Calculated properties

compound; symmetry; case; method; remark; result; expt.
V6As5P; P-62m, No. 189; -; LAK; doubtful: it includes the strain energy of another functional's geometry; E_form -0.46 eV per atom; -
arsenopyrite FeAsS(100) surface; -; 10.4 Å thin film; DFT-PBE; doubtful: it includes the strain energy of another functional's geometry; E_surf 1.07 J m⁻²; -
Al2O3; R-3; (11-20) surface, 7.2 Å film; PBE0@PBE; -; theoretical energy band gap 6.09 eV; bulk Al2O3 (α, R-3c): band gap = 8.7 eV (single crystal)
ordered Hf0.4Zr0.2Ti0.4N; C2/m, No. 12; neutral point defect Va_N (next to 3 Hf, 2 Ti and 1 Zr), supercell of 30 atoms; DFT (r2SCAN); -; "average outward breathing displacement of the defect's nearest neighbours 0.061 angstrom; maximum host-atom displacement Δr_max 0.130 angstrom"; -